First-principles data

hydrogen-covered Si(001)-(2×1) surface, apart from the reaction site, with one carbon atom in the nearest equivalent top-layer site that has no bond to the reaction site, reaction SiH2Cl2(g) → SiH2Cl* + Cl* (dissociative adsorption) at the two atoms of one dimer (bare Si and bare Si), 2.36 nm² slab cell
functional: transition-state theory on HSE06-D3(BJ)//r²SCAN+rVV10 with a CCSD(T) cluster correction
remark: r2SCAN+rVV10 missed its lab check on barriers
log10 of the reaction rate per free site in s⁻¹ from the gas at 1 Torr and 400 °C: 2.2
log10 of the reaction rate per free site in s⁻¹ from the gas at 1 Torr and 600 °C: 2.1
log10 of the reaction rate per free site in s⁻¹ from the gas at 1 Torr and 800 °C: 2.0
log10 of the reaction rate per free site in s⁻¹ from the gas at 1 Torr and 1000 °C: 2.0
log10 k (s⁻¹) for barrier crossing from the adsorbed state, 400 °C: 9.6
log10 k (s⁻¹) for barrier crossing from the adsorbed state, 600 °C: 10.1

m-Hf0.5Zr0.5O2 (010) slab in vacuum (P21/c, 4 cation layers), clean surfaces, Hf and Zr occupying alternate lattice planes
functional: r²SCAN+rVV10
remark: not checked against measurements; the film left that phase as it relaxed, and what it became depends on the search
distance between cation planes 1 and 2, counting inward from the surface (average of top and bottom faces): 2.401 Å
distance between cation planes 2 and 3, counting inward from the surface (average of top and bottom faces): 2.734 Å

Ga-N bond breaking by HF(aq) in GaN modeled as a Ga(OH)2(H2O)-NHGa(OH)2(H2O) cluster, 3 additional explicit H₂O, etchant at 1 mol L⁻¹, path starting with binding of the new group at the metal center
functional: PBE0-D3(BJ)/SMD//B3LYP-D4
remark: this method missed its lab check; includes the metal's uptake of water; the metal may hold too few waters; forms with a further bridge, which can be much lower, were left out
reactant-complex free energy at 25 °C, referenced to the free reactants: -10.7 kJ mol⁻¹
ΔG_TS1 referenced to the separate reactants (Ga–F bond making and H transfer, T = 25 °C): 8.2 kJ mol⁻¹
G_rel of the intermediate after coordination of a new non-water ligand to the metal and before bond cleavage (25 °C, reference: separated reactants): -23.1 kJ mol⁻¹
Gibbs free energy of TS2 (Ga–N bond cleavage) relative to the separated reactants at 25 °C: 22.3 kJ mol⁻¹
G_rel of the product complex (25 °C, reference: infinitely separated reactants): -44.6 kJ mol⁻¹

the gas-phase dissociative electron attachment e⁻ + GeMe3(OtBu) → GeMe2(OtBu)⁻ + CH3
functional: B2GP-PLYP-D3(BJ)//ωB97X-D3(BJ)
remark: not checked against measurements
thermochemical threshold at 0 K: 1.81 eV

a-Si3N4 with an areal density of 4.3 per nm² for NH2 and 4.3 per nm² for NH, reaction Mo(MeCp)(CO)2(NO) → Mo(MeCp)(CO)(NO)* + CO (Mo(MeCp)(CO)2(NO) = dicarbonyl(methylcyclopentadienyl)(nitrosyl)molybdenum) at a full inhibitor layer of acetylacetone (enol) (bound by Hacac + NH2* → C5H7O2* + NH3; 3.4 per nm²), lateral cell area: 1.16 nm²
functional: HSE06-D3(BJ)//r²SCAN+rVV10
remark: not checked against measurements; from a constrained structure, not a true saddle; its edge-sharing tetrahedra may be unusually reactive; one patch of a glass that a learned potential made; the slab has a lower form
ETS − E(separated reactants): 4.21 eV
activation barrier from the adsorbed state: 4.86 eV
ETS(inhibited) − ETS(uninhibited), each at its best site: 3.93 eV

amorphous HfO2 with 6.7 OH per nm², reaction O-[C6H11]* + HfCp(NMe2)3 → O-Hf(C5H5)(NMe2)2* + [C6H11]NMe2 (HfCp(NMe2)3 = (cyclopentadienyl)tris(dimethylamido)hafnium) at a full inhibitor layer of 3-hexyne (bound by hexyne + H* → C6H11*; 2.5 per nm²), less one molecule per cell,, 1.19 nm² cell, gas at 10 Pa
functional: transition-state theory on optB88-vdW//r²SCAN+rVV10
remark: not checked against measurements; an unconfirmed saddle; one patch of a glass that a learned potential made; with estimated vibrations
log10(net TOF / s⁻¹) at 150 °C, without competing reactions: -7.6
log10(net TOF / s⁻¹) at 250 °C, without competing reactions: -6.4
log10(net TOF / s⁻¹) at 350 °C, without competing reactions: -6.0

carbon-for-sulfur substitution paired with a neighbouring sulfur vacancy within the same sulfur sublayer of free-standing 1L 2H-MoS2
functional: dielectric-dependent range-separated hybrid r²SCAN
remark: such values missed their lab check
donor level (+/0) above Ev: 0.24 eV
donor level (+/0) below Ec: 2.52 eV
ε(+1/0) − E_vac: -6.42 eV
acceptor level (0/-) above Ev: 1.58 eV
acceptor level (0/-) below Ec: 1.18 eV
ε(0/-1) − E_vac: -5.08 eV

amorphous InGaZnO4 with 6.9 OH per 100 Å² of surface, tricarbonyl(trimethylenemethane)ruthenium adsorbed on a full inhibitor layer of butanethiol (bound by BuSH + OH* → C4H9S* + H2O; 5.2 per nm²), less one molecule per cell,, 10 Pa gas pressure, 1.16 nm² cell
functional: transition-state theory on r²SCAN+rVV10
remark: not checked against measurements; one patch of a glass that a learned potential made; the slab has a lower form; with estimated vibrations
log10(θ) at adsorption-desorption equilibrium for the intact molecule, 250 °C, reactions ignored: -9.7

aqueous species GeF4(OH)2²⁻, S = 0 state in an octahedral environment
functional: B3LYP-D4/C-PCM with no outer waters
O–H bond length of the H with the most positive partial charge: 0.968 Å
zero-point energy: 91.3 kJ mol⁻¹
co-ordination number of the germanium centre: 6

decomposition of surface-bound CH3CH2C(O)CHCHCHCH to surface-bound CH3CHC(O)CHCHCHCH and hydrogen adatom on Ir(111)
functional: harmonic transition-state theory on optB88-vdW//rev-vdW-DF2
remark: the same calculation in rev-vdW-DF2 missed its lab check on barriers
log10(kf/s⁻¹) at 200 °C: 7.1
log10(kf/s⁻¹) at 300 °C: 8.0
log10(kf/s⁻¹) at 400 °C: 8.6
log10 of the reverse rate coefficient in s⁻¹ per surface site at 300 °C, for unit coverages of the reacting species: 4.9

gas-phase reaction TiCl(NH2)3 → Ti(NH2)3 + Cl
functional: ωB97M(2)//PBE0-D3(BJ)
bond dissociation enthalpy at 298 K: 443.4 kJ mol⁻¹

clean strained Si(001)-(2×1), ε∥ = +1.5%, reaction SiHCl3(g) → SiHCl2* + Cl* (dissociative adsorption; the two halves go to the two atoms of one dimer) at whichever two nearby dimer atoms give the lowest path (bare Si and bare Si), 2.44 nm² slab cell
functional: r²SCAN+rVV10
remark: not checked against measurements
precursor-state adsorption energy before reaction (negative = bound): -0.39 eV
energy of reaction, from isolated reactants to product: -2.47 eV

bixbyite indium oxide, (V_In + Si_In) complex, charge -2, on the In site with 6 O at 2.18 Å and the In site with 6 O at 2.13 to 2.23 Å, atom: Si with 4 O at 1.63 to 1.68 Å, part of the defect
functional: r2SCAN
QTAIM atomic charge of Si in the ground state: 3.15 e

CuAu-I ordered In0.5Ga0.5As, V_In center, μ_tot(q = -1) = 2 μB, μ_tot(q = -2) = 1 μB
functional: r²SCAN + one-dimensional multiphonon theory with HSE06 coupling
remark: one charge would lose its carrier to a band; the carrier changes its orbital on the way; from an extrapolated curve; other routes probably dominate; such values missed their lab check badly, and real capture can be far faster
direct multiphonon-emission cross section for valence-band hole capture at 300 K, q = -2: 2.1e-15 cm²

oxygen vacancy in amorphous indium–gallium–zinc oxide (In:Ga:Zn atomic ratio 3:1:1), O-In3Ga1 sites, averaged
functional: r2SCAN
remark: a learned potential made the glass; not checked against measurements
energy relative to the mean O site, charge state +2: 0.08 eV

Ta(NMe2)5 adsorbed on bare Rh(111), molecular adsorbate, areal density 1.01 nm⁻²
functional: rev-vdW-DF2
remark: the same calculation in r2SCAN+rVV10 missed its lab check; at best metastable, as a reacted form is lower in r2SCAN+rVV10
adsorption energy (negative if bound): -1.74 eV